DFT results

| compound | symmetry | method | result |
|---|---|---|---|
| MgHfIn2 | P4/mmm, no. 123 | r2SCAN | states at Fermi level with spin-orbit coupling 0.32 per eV per atom |
| HgP2 | C2/m | r2SCAN+rVV10 | states at Fermi level with spin-orbit coupling 0.15 per eV per atom |
| Ca2Pd5SnGe2 | P4/mbm, no. 127 | r2SCAN | states at Fermi level with spin-orbit coupling 0.41 per eV per atom |
| Yb2CuOsO6 | C2/m, no. 12 | r2SCAN | states at Fermi level with spin-orbit coupling 1.18 per eV per atom |
| MgPt6Al8 | R-3, no. 148 | r2SCAN | states at Fermi level with spin-orbit coupling 0.22 per eV per atom; cohesive energy with spin-orbit coupling 5.12 eV/atom |
| Cr4AuGaC2 | P-6m2, no. 187 | r2SCAN | states at Fermi level with spin-orbit coupling 0.42 per eV per atom |
| Ca2MgAu3 | P-3m1, no. 164 | r2SCAN | states at Fermi level with spin-orbit coupling 0.45 per eV per atom |
| Rh2AuIn | P4/mmm, no. 123 | r2SCAN | states at Fermi level with spin-orbit coupling 0.69 per eV per atom |